Calculated properties

r²SCAN+rVV10 predicts that WSi2N4 on SnS2 has an E_b of 16.19 meV/Å^2, a d_int of 3.375 Å and an interface dipole energy of -0.105 eV.